Calculated properties

galena (PbS) (space group #225), Y(Pb) defect
functional: DD-RSH-CAM
r_min(Y–S), charge state q = +1: 2.75 Å
distance of the Y atom from the lattice site, charge +1: 0.01 Å

ordered GeSe0.75S0.25 (space group #2), Y(Ge) defect, ordered alloy, 2i site coordinated by 1 S and 2 Se, mean distance 2.53 Å
functional: DD-RSH-CAM
r_min(Y–S), charge state q = +1: 2.74 Å
distance of the Y atom from the lattice site, charge +1: 0.46 Å